Simulation summary

According to transition-state theory on ωB97M-V//r2SCAN+rVV10, the reaction O-H* + Ru(acac)2(CO)2 → O-Ru(acac)(CO)2* + Hacac (Ru(acac)2(CO)2 = bis(acetylacetonato)dicarbonylruthenium) at a full inhibitor layer of (dimethylamino)trimethylsilane (bound by SiMe3(NMe2) + H* → SiC3H9* + C2H7N; 2.8 per nm²) on amorphous SiO2 with 4.1 OH per nm² (1.45 nm² cell, gas at 10 Pa) (remark: not checked against measurements; from a constrained structure, not a true saddle; one patch of a glass that a learned potential made; the final products' energy is unknown; the slab has a lower form; with estimated vibrations) has a log10 of the net rate per site in s⁻¹ at 150 °C, ignoring competing reactions of -37.5, a log10 of the net rate per site in s⁻¹ at 250 °C, ignoring competing reactions of -31.1 and a log10 of the net rate per site in s⁻¹ at 350 °C, ignoring competing reactions of -26.8.